Calculated properties

B in place of Al paired with Sc in place of Al at the 180° domain wall on (11-20) in wurtzite AlN, the armchair inversion boundary, charge 0, defect at (0.333, 0.667, 0) and (-0.333, 0.333, -0.5) of the non-polar parent's cell, one defect per 107 Å² of wall / r2SCAN+rVV10 / shortest bond distance around B at the energetically preferred domain-wall site 1.58 Å / B Bader charge at the energetically favoured wall site 2.19 e / shortest bond distance around Sc at the energetically preferred domain-wall site 2.03 Å / Sc Bader charge at the energetically favoured wall site 1.89 e / min. B bond length (preferred domain) 1.59 Å / B Bader charge in the more stable domain 2.18 e
SiO2 on the polar faces of 4H-SiC, C atom (bonded to 1 C at 1.37 Å and 2 Si at 1.79 to 1.80 Å; bonded to the added C; 3.3 Å into the 4H-SiC from the interface at the Si face (0001) of 4H-SiC) at interstitial C (charge 0; spin moment 2 μB; 4.2 Å into the 4H-SiC from the interface at the Si face (0001) of 4H-SiC) in a stack / r2SCAN ΔSCF on HSE06 geometries (remark: atoms' shifts narrowly missed their lab check; one small model of the interface; the mean of any spin-split line) / C 1s XPS chemical shift from the mean binding energy in the defect-free 4H-SiC interior -0.28 eV
bond scission in SiClF* yielding SiF* + Cl* on hexagonal MoSi₂(101̄1) terminated by Si atoms / rev-vdW-DF2 (remark: not checked against measurements) / ΔrE for separately adsorbed species -0.35 eV
molybdenite (molybdenum disulfide) (P6₃/mmc), La_Mo / HSE06 (remark: the carriers may be the host's own; not converged with the cell's size; less sure for a partly filled d or f shell; not checked against measurements) / ε(0/-) − Ev 0.31 eV / Ec − ε(0/-) 1.14 eV / ε(-/2-) − Ev 0.69 eV / Ec − ε(-/2-) 0.76 eV
4H-silicon carbide, Be_C, 4H polytype, quasicubic carbon site, -2 charge state / r2SCAN / minimum principal value of the onsite force-constant tensor Φii of the beryllium atom 24.0 eV/Å² / on-site force constant of Be along the intermediate principal axis 24.7 eV/Å² / on-site force constant of Be along the stiffest direction 24.7 eV/Å²
β-silicon nitride, P_Si, charge 0, spin 1/2, about C1 symmetry, nucleus: P with 4 N at 1.67 to 1.81 Å, part of the defect and with the most spin / r2SCAN on HSE06 geometries (remark: this charge is never the stable one) / N↑ − N↓ in the atom's Voronoi cell 0.379 electrons
Ru (P63/mmc), jump of one solute W atom into a neighboring Ru vacancy, 2.64 Å jump with fractional vector 0.33, 0.67, 0.5 / r2SCAN + a wind-force scattering model (remark: this method missed its lab check; its sign is often wrong in transition metals) / electron-wind coefficient K = Z*_wind ρ for current along the jump (negative for a push along the electron flow) 150 μΩ·cm / electron-wind coefficient K = Z*_wind ρ for current along c (negative for a push along the electron flow) 149 μΩ·cm / K (Z_wind × ρ, electron wind), j ⊥ c, negative in the direction of electron flow 153 μΩ·cm
bare buckled-dimer Si(100)-p(2×2) + Cl (5.1 nm⁻²), recoil ejection of Cl from the surface, PKA: outermost Cl with 1 Cl–Si bond to the surface, E_PKA = 5.105 eV, direction: outward normal, cell: 1.18 nm², temperature: 0 K, one trajectory / r2SCAN molecular dynamics / magnetisation integrated within the Cl's atomic spheres at t = 10.13 fs 0.00 Bohr magnetons / magnetisation integrated within the Cl's atomic spheres at t = 22.49 fs 0.00 Bohr magnetons / magnetisation integrated within the Cl's atomic spheres at t = 37.92 fs 0.00 Bohr magnetons / magnetisation integrated within the Cl's atomic spheres at t = 58.24 fs 0.38 Bohr magnetons / magnetisation integrated within the Cl's atomic spheres at t = 82.09 fs 0.46 Bohr magnetons / magnetisation integrated within the Cl's atomic spheres at t = 113.89 fs 0.49 Bohr magnetons
tetragonal Nb₄N₃ (I4/mmm), Al_Nb, energetically preferred site among the inequivalent ones / r2SCAN / partial charge on aluminum from Bader analysis 2.27 e / local magnetic moment on Al 0.0 Bohr magnetons / V_rel -3.5 Å³ / minimum Al-N distance 2.05 Å
surface reaction CHC_ads → CH_ads + C_ads on Si-terminated WSi₂(112) in the tetragonal phase / rev-vdW-DF2 (remark: not checked against measurements; the surface itself rearranges) / ΔrE for separately adsorbed species 0.48 eV
Ru self-diffusion along the coincidence interface of Ru(0001) with Ti(0001), matched at 16:13 surface cells, rotated by 13.9°, Ti strained by 2.2% and 2.2% / RPBE (remark: the same calculation in r2SCAN missed its lab check; an idealized interface; metastable, as the host can rebuild around the defect) / vacancy formation energy of Ru 1.95 eV / Ru self-interstitial formation energy 0.32 eV
gas-phase dissociative ionization e⁻ + SnMe2(OH) → SnMe(OH) + CH3⁺ + 2 e⁻ / PBE0-D3(BJ)//ωB97X-D3(BJ) (remark: not checked against measurements) / 0 K thermochemical limit for the reaction 11.29 eV
gas-phase reaction Zr(NMe2)3(NEt2) → Zr(NMe2)3 + NEt2 / PBE0-D3(BJ) / Zr-N bond distance to the departing ligand in the reactant complex 2.051 Å / total Wiberg-Mayer bond order to the dissociating ligand 0.94 / relaxed force constant of the breaking bond 272 N/m / Q_Bader(L), L = leaving ligand, reactant geometry -0.59 e / De to unrelaxed fragments 399 kJ mol⁻¹
wet-etch step in which H₃PO₄ in water breaks the Si-O bond of the SiO₂ cluster model Si(OH)₂F-OSi(OH)₃, 3 added explicit waters, c(etchant) = 1 mol/L, along the associative path / LC-ωPBE-D3(BJ)/SMD//B3LYP-D4 (remark: this method missed its lab check) / free energy of the product complex with respect to the isolated reactants at 25 °C 38.0 kJ mol⁻¹
Sc7Cl10 (C2/m) / RPBE//rev-vdW-DF2 (remark: has imaginary modes; open d shells are described poorly without a U; only collinear orders in a small cell were searched) / net magnetic moment per f.u. 0.12 Bohr magnetons / largest site-resolved magnetic moment 0.12 Bohr magnetons
polar orthorhombic Hf₀.₂₅Zr₀.₇₅O₂ with Ge substituting for 6.25% of the cations, mechanically free, single Zr₂₃Hf₇Ge₂O₆₄ SQS, monodomain, long axis as 1, polarization as 3, sign of P taken from the fluorite reference / HSE06 (remark: not checked against measurements) / 33 component of the piezoelectric strain tensor d -2.4 pm/V / 31 component of the piezoelectric strain tensor d -9.7 pm/V / 32 component of the piezoelectric strain tensor d -1.4 pm/V / 15 component of the piezoelectric strain tensor d -11.7 pm/V / 24 component of the piezoelectric strain tensor d 10.7 pm/V / effective piezoelectric coefficient d33,f of a clamped film along c -4.62 pm/V